Computed values

| Compound | System | Theory | Remark | Result |
|---|---|---|---|---|
| amorphous HfO₂ with 6.7 OH groups/nm² | C atom (in C8H24N4Ta; bonded to 3 H and N; one of 8 alike) of the adsorbed product of the step O-H* + Ta(NMe2)5 → O-Ta(NMe2)4* + HNMe2, coverage 0.84 per nm² | r2SCAN+rVV10 | one small patch, and a learned potential made the glass; the product may have lower forms | min. C-H bond distance 1.09 Å; longest C-H bond distance 1.10 Å; C–N bond length 1.45 Å; perpendicular height above the outermost heavy atom of the adsorbate-free substrate 3.6 Å |
| clean (110) surface of molybdenum | C atom (bonded to 3 H and C) of intact adsorbed BuPO3H2, coverage 0.65 per nm² | r2SCAN+rVV10 | - | min. C-H bond distance 1.09 Å; longest C-H bond distance 1.10 Å; d(C–C) 1.52 Å; perpendicular height above the outermost heavy atom of the adsorbate-free substrate 3.7 Å |
| clean (0001) surface of cobalt | C atom (bonded to 3 H and C) of intact adsorbed EtI, coverage 1.19 per nm² | r2SCAN+rVV10 | at best metastable, as a reacted form is lower | min. C-H bond distance 1.09 Å; longest C-H bond distance 1.10 Å; d(C–C) 1.50 Å; perpendicular height above the outermost heavy atom of the adsorbate-free substrate 3.7 Å |
| bare W(110) | C atom (bonded to 3 H and Al, and to W of the surface) of intact adsorbed AlMe2Cl, coverage 0.88 per nm² | r2SCAN+rVV10 | at best metastable, as a reacted form is lower | min. C-H bond distance 1.09 Å; longest C-H bond distance 1.11 Å; C–Al bond length 2.04 Å; r(C_ads–W_surf) 2.51 Å; perpendicular height above the outermost heavy atom of the adsorbate-free substrate 2.6 Å |